[RPBE//rev-vdW-DF2] CO decomposition (CO* → C* + O*) on Co/Si-terminated CoSi(100) predosed with 3.4 CO per nm², periodic surface cell of 1.17 square nanometres (remark: the surface itself rearranges): activation energy of the reverse reaction from the separately adsorbed products = 1.09 eV
[r2SCAN+rVV10//rev-vdW-DF2] surface reaction SiH2Cl2* → SiH2Cl* + Cl* on NiSi (111), Ni/Si-terminated, carrying 6.9 Cl per nm² beforehand, periodic surface cell of 1.16 square nanometres (remark: the same calculation in rev-vdW-DF2 missed its lab check on clean surfaces' barriers; the layer rearranges into a higher form than its reference, and a lower one may exist): activation energy of the reverse reaction from the separately adsorbed products = 1.31 eV